First-principles data

When Y6AlSe3S2 (space group C2/m) is calculated with DFT-r2SCAN, the nearest neighbours (Y–S) is 2.76 Å, the nearest neighbours (Y–Al) is 2.84 Å and the nearest neighbours (Y–Se) is 2.87 Å. When MgZr2Zn6 (space group P6/mmm, hexagonal) is calculated with DFT-r2SCAN, the nearest neighbours (Zn–Zn) is 2.49 Å, the nearest neighbours (Mg–Zn) is 2.95 Å and the nearest neighbours (Zr–Zn) is 2.95 Å. We ran r²SCAN+rVV10 on La6TcI10 (space group P-1, triclinic) and found that its nearest neighbours (La–Tc) is 2.83 Å and its nearest neighbours (La–I) is 3.16 Å. We ran DFT-r2SCAN on NaBa2ReN4 (space group P21/m, monoclinic) and found that its nearest neighbours (Re–N) is 1.81 Å, its nearest neighbours (Na–N) is 2.34 Å and its nearest neighbours (Ba–N) is 2.73 Å. We ran DFT-r2SCAN on Ta3WMo8 (space group Immm, orthorhombic) and found that its nearest neighbours (Mo–Mo) is 2.71 Å, its nearest neighbours (W–Mo) is 2.76 Å and its nearest neighbours (Ta–Mo) is 2.77 Å. When CdSb2 (space group P-3m1, trigonal) is calculated with r²SCAN+rVV10, the nearest neighbours (Sb–Sb) is 2.99 Å and the nearest neighbours (Cd–Sb) is 3.05 Å. We ran r²SCAN+U on Ba2CuMgMo2F14 (space group C2/c) and found that its nearest neighbours (Cu–F) is 1.91 Å, its nearest neighbours (Mg–F) is 1.99 Å, its nearest neighbours (Mo–F) is 2.03 Å and its nearest neighbours (Ba–F) is 2.65 Å. We ran DFT-r2SCAN on ZrCu8In3 (space group P3m1) and found that its nearest neighbours (Cu–Cu) is 2.45 Å, its nearest neighbours (Zr–Cu) is 2.90 Å and its nearest neighbours (Cu–In) is 2.91 Å. We ran DFT-r2SCAN on Fe3Pt4Cu (space group P4/mmm, tetragonal) and found that its nearest neighbours (Fe–Pt) is 2.65 Å and its nearest neighbours (Pt–Cu) is 2.66 Å. We ran DFT-r2SCAN on NiAsP (space group P21/c) and found that its nearest neighbours (Ni–P) is 2.24 Å and its nearest neighbours (As–P) is 2.33 Å. We ran r²SCAN+U on Cu3Mn2F12·12H2O (space group P-1, triclinic) and found that its nearest neighbours (O–H) is 0.97 Å, its nearest neighbours (H–F) is 1.50 Å, its nearest neighbours (Mn–F) is 1.82 Å and its nearest neighbours (Cu–O) is 1.94 Å. When KBaAsS3 (space group P21/c, monoclinic) is calculated with r²SCAN+rVV10, the nearest neighbours (As–S) is 2.24 Å, the nearest neighbours (Ba–S) is 3.14 Å and the nearest neighbours (K–S) is 3.16 Å.